Simulation summary

Q: What does PBEsol give for KFeF6 (R-3m)?
A: The bulk modulus B is 16 GPa.

Q: What does PBEsol give for Mg3AsBr3 (#6)?
A: The bulk modulus B is 14 GPa.

Task: estimate the PBEsol result for LaAlSeS (Pm).
Answer: bulk modulus B 64 GPa

Task: estimate the PET-OMAD-S (machine-learned potential) result for ZrSi5C6 (R3).
Answer: bulk modulus B 193 GPa

Task: estimate the PET-MAD-S 1.6 (machine-learned potential) result for SrZrF6 (strontium hexafluorozirconate) (#225).
Answer: bulk modulus B 52 GPa

Q: What does PET-OMat-S (machine-learned potential) give for RbCdP (P-6m2)?
A: The bulk modulus B is 27 GPa.

Q: What does PBEsol give for CeTeH (#194)?
A: The bulk modulus B is 67 GPa.

Q: What does PET-OMAD-S (machine-learned potential) give for orthorhombic TiNiSi?
A: The bulk modulus B is 172 GPa.

Task: estimate the r2SCAN result for InGaAlSb3 (#8).
Answer: bulk modulus B 51 GPa

Task: estimate the PBEsol result for ZrMoPt4 (Pmmm).
Answer: bulk modulus B 258 GPa

Task: estimate the PET-OMat-S (machine-learned potential) result for Na2YCuI5Br (P1).
Answer: bulk modulus B 11 GPa

Q: What does PBEsol give for Li2TaNb5O16 (P1)?
A: The bulk modulus B is 104 GPa.